DFT results

[BEEF-vdW] VMnFeGa(110) (space group F-43m), slab thickness = 6.0 Å (remark: doubtful): net spin moment = 0.89 μB/atom
[HSE06] Pd2Ni (space group Immm): net spin moment = 0.57 μB/atom
[HSEsol] TaCo8(101) (space group I4/mmm), slab thickness = 9.6 Å: net spin moment = 1.45 μB/atom
[rMS-RPBEl] YbFe4Ge2 (space group P42/mnm) (remark: 4f moments left out): net spin moment = 1.00 μB/atom
[PBEsol] SrFe2NAs(100) (space group Cmcm), slab thickness = 7.7 Å: net spin moment = 0.31 μB/atom
[r2SCAN] RuCo2Ga4 (space group I4/mmm): net spin moment = 0.09 μB/atom
[PBEsol] MnCo(10-10) (space group P-3m1), slab thickness = 8.5 Å (remark: doubtful): net spin moment = 0.59 μB/atom
[r2SCAN+rVV10] K2CuVSe4(100) (space group Fddd), slab thickness = 5.5 Å: net spin moment = 0.12 μB/atom
[HSE06] RuNi2Pt3 (space group Amm2): net spin moment = 0.87 μB/atom
[PBEsol] Ca2MnN3(001) (space group P-1), slab thickness = 17.3 Å: net spin moment = 0.11 μB/atom
[PBEsol] Co2PtNi3 (space group R-3m): net spin moment = 0.95 μB/atom
[HSE06] EuZn2Sn2(100) (space group P4/nmm), slab thickness = 9.1 Å: net spin moment = 1.41 μB/atom
[PBEsol] hexagonal UPt3(0001), slab thickness = 7.4 Å: net spin moment = 0.41 μB/atom
[PBEsol] Mn3P(001) (space group Cmcm), slab thickness = 6.9 Å (remark: not the ground state; doubtful): net spin moment = 1.10 μB/atom
[r2SCAN] MnCo4Pd (space group P2/m): net spin moment = 1.93 μB/atom
[LDA] BiMnO3 (space group Pnma), (100) surface, 11.2 Å film: net spin moment = 0.80 μB/atom